Calculated properties

Task: estimate the PBEsol result for the (001) SiSn surface (P4$_{3}$22, tetragonal) (11.9 Å slab, dangling bonds saturated with H).
Answer: film thickness t between the outermost non-hydrogen atom centers 10.62 angstrom and smallest separation between two non-hydrogen atoms 2.347 angstrom

Q: What does HSE06 give for the (001) Ge$_{2}$Si surface (C2, monoclinic) (12.1 Å slab, dangling bonds saturated with H)?
A: The film thickness t between the outermost non-hydrogen atom centers is 10.84 angstrom and the smallest separation between two non-hydrogen atoms is 2.336 angstrom.

Q: What does r2SCAN give for the (001) surface of GeSi4 (I41/amd) (13.7 Å film, hydrogen-capped)?
A: The film thickness t between the outermost non-hydrogen atom centers is 12.28 angstrom and the smallest separation between two non-hydrogen atoms is 2.346 angstrom.

Q: What does HSE06 give for the (010) Ge$_{3}$Si surface (Pmm2, orthorhombic) (13.0 Å slab, dangling bonds saturated with H)?
A: The film thickness t between the outermost non-hydrogen atom centers is 10.54 angstrom and the smallest separation between two non-hydrogen atoms is 2.370 angstrom.

Task: estimate the r2SCAN result for the (110) SnGe$_{2}$ surface (Imma, orthorhombic) (9.9 Å slab, dangling bonds saturated with H).
Answer: film thickness t between the outermost non-hydrogen atom centers 9.236 angstrom and smallest separation between two non-hydrogen atoms 2.442 angstrom

Task: estimate the HSE06 result for the (110) SiGe surface (Fmmm, orthorhombic) (12.7 Å slab, dangling bonds saturated with H).
Answer: film thickness t between the outermost non-hydrogen atom centers 12.06 angstrom and smallest separation between two non-hydrogen atoms 2.338 angstrom

Task: estimate the HSE06 result for the (100) surface of GeSi5 (Pmn21) (7.7 Å film, hydrogen-capped).
Answer: film thickness t between the outermost non-hydrogen atom centers 5.834 angstrom and smallest separation between two non-hydrogen atoms 2.340 angstrom

Q: What does r2SCAN give for the (001) SnGe$_{3}$ surface (Cmcm, orthorhombic) (4.2 Å slab, dangling bonds saturated with H)?
A: The film thickness t between the outermost non-hydrogen atom centers is 2.078 angstrom and the smallest separation between two non-hydrogen atoms is 2.423 angstrom.